Simulation summary

(11-20)-oriented Al2NP surface (P3m1), 6.9 Å film by PBEsol+D3 -> electron affinity 3.82 eV
RbMg4ScAs4 (P2/m), neutral Sc interstitial, 30-atom cell by PBEsol -> largest shift of a host atom 0.296 Å
CoNiGeSi (P21/m), (001) surface, 17.5 Å film by LDA -> work function 4.77 eV
GaAl5In6S6Se6 (P31m) by PBE+D3(BJ) -> formation energy -0.62 eV per atom
Ta4Co2N (Fd-3m), neutral B interstitial, 28-atom cell, from the pure elements by PBE -> formation energy 0.63 eV
AgCo (P-6m2) by PBEsol -> formation energy 0.46 eV per atom
(10-10)-oriented SiC surface (P6_3/mmc), 7.4 Å film by PET-OMat-S (machine-learned potential) -> surface energy 2.57 J/m² [experiment: SiC (phase not stated): mean surface energy = 2.8 J/m² (ceramic)]
Co2Pd (Immm), (100) surface, 3.9 Å film by vdW-DF -> net magnetic moment 1.37 μB per atom
hcp Re (P6_3/mmc) by PW91 -> density of states within about 0.2 eV of the Fermi level 0.816 states/eV per atom
thortveitite-type V2Cd2O7 by HSE06 -> computed widest gap near the Fermi level 3.910 eV, computed gap between filled and empty levels 3.910 eV
wurtzite InSb (P63mc), (11-20) surface, 4.7 Å film by r2SCAN -> surface energy 0.35 J/m²
SrBa3 (Fm-3m), neutral strontium antisite on the barium site (Sr_Ba) (next to 8 Ba), 32-atom cell by PBE -> density of states within about 0.4 eV of the Fermi level 1.120 states/eV per atom
Sc2YF9 (P-3m1) by PBE -> volume 18.1 Å³ per atom
B3NP2 (Imm2), (100) surface, 4.5 Å film by PBEsol -> surface energy 1.65 J/m²
Zn2HgCdSe4 (Pm) by PBE -> volume 26.8 Å³ per atom
Al2AsSb (P3m1), neutral Sb vacancy, 36-atom cell by PBE -> mean outward shift of the defect site's first shell of neighbours -0.173 Å, largest shift of a host atom 0.891 Å
PtPdGe2 (Pmc2_1) by LAK (remark: doubtful: it includes the strain energy of another functional's geometry) -> formation energy -0.34 eV per atom
TiSi (Cmmm) by LDA -> density of states within about 0.2 eV of the Fermi level 0.567 states/eV per atom
rock-salt HfN (Fm-3m), neutral nitrogen self-interstitial (N_i), 32-atom cell by PBEsol -> density of states within about 0.4 eV of the Fermi level 0.281 states/eV per atom
(010)-oriented GaAl2P2As surface (Imm2), 3.9 Å film by RPBE+D3 -> electron affinity 3.41 eV
In, (001) thin film, about 13 Å thick by PBE -> work function 3.80 eV
(11-20)-oriented Al2Th surface (P6/mmm), 6.6 Å film by PBEsol -> work function 4.12 eV
(001)-oriented BiGa surface (P4/nmm), 18.8 Å film by PBEsol -> work function 4.39 eV
Al4ZnPd (I422) by LDA -> density of states within about 0.4 eV of the Fermi level 0.346 states/eV per atom
(11-20)-oriented Al2CuAgO4 surface (P-6m2), 7.3 Å film by PBE -> mean distance to the nearest neighbour 1.880 Å, distance between the film's outermost nuclei 6.090 Å, shortest distance between two atoms 1.782 Å
InAl7N4P4 (Cm) by r2SCAN (remark: doubtful: it includes the strain energy of another functional's geometry) -> energy of mixing from In2NP and Al2NP in the Pmc21 structure 39.06 meV/atom
NiAs-type NiBi (P63/mmc), (10-10) surface, 3.6 Å film by PBEsol -> work function 4.59 eV
Nb2TiN3 (Cmcm), hafnium at the niobium position (Hf_Nb) (site 1 of 2), 25% Hf by PBEsol -> density of states within about 0.4 eV of the Fermi level 0.403 states/eV per atom
(11-20)-oriented IrRu surface (P-6m2), 5.4 Å film by PBEsol -> work function 4.81 eV
(001)-oriented CaGe surface (Cmcm), 7.9 Å film by PBE -> density of states within about 0.2 eV of the Fermi level 0.442 states/eV per atom
Sn2Ge2SSe3 (Pm), sheet, 2 layers by rev-vdW-DF2 (remark: doubtful) -> cleavage energy 0.42 J/m²
AlNbTi2C2 (P3m1), neutral titanium vacancy (V_Ti) (site 1 of 4), 48-atom cell, from the pure elements by PET-MAD-S 1.6 (machine-learned potential) -> formation energy 4.83 eV